Compound, System, Functional, Remark, Lowest principal static permittivity, Middle principal static permittivity, Highest principal static permittivity
"(Ta, Li) co-doped rutile TiO₂ with 3 Ta and 1 Li on Ti sites in 16 formula units", "lowest-energy ordering found, stress-free Cm structure, ideal rutile setting with a ≤ b, clamped single-domain response at 0 K", r2SCAN+rVV10 with PBEsol's Born charges and ε∞, "this method missed its lab check; the rutile cell can't hold a distortion that may lower it; functionals disagree on how polar it is; the cell is polar, so this may be a frozen ferroelectric's response; undoped rutile TiO2 comes out much too soft", 128, 220, 294
perovskite KNbO3, "(111) film at +2% biaxial strain, space group Cm, pseudocubic axes a ≤ b ≤ c, single domain at 0 K and fixed strain", DFT-PBEsol, "the same calculation in r2SCAN+rVV10 missed its lab check; the cell is polar, so this may be a frozen ferroelectric's response", 21.5, 33.8, 37.9
perovskite CaTiO₃ with 1 K for Ca and 1 Ta for Ti per 8 formula units, "single stress-free SQS, space group P1, pseudocubic axes a ≤ b ≤ c, single-domain response at 0 K and constant strain", DFT-PBEsol, "the same calculation in r2SCAN+rVV10 missed its lab check; the perovskite cell's tilts and polarity may come from its cation order; the cell is polar, so this may be a frozen ferroelectric's response; r2SCAN+rVV10 overestimates undoped CaTiO3's permittivity", 83.8, 180, 237
perovskite CaTiO₃ with 1 substitutional W_Ti and 1 V_Ca in 8 formula units, "most favorable arrangement found, cell and ions relaxed, space group P1, pseudo-cubic axes with a ≤ b ≤ c, monodomain fixed-strain response at 0 K", r2SCAN+rVV10 with PBEsol's Born charges and ε∞, "this method missed its lab check; the perovskite cell's tilts and polarity may come from its cation order; the cell is polar, so this may be a frozen ferroelectric's response; r2SCAN+rVV10 overestimates undoped CaTiO3's permittivity", 104, 138, 160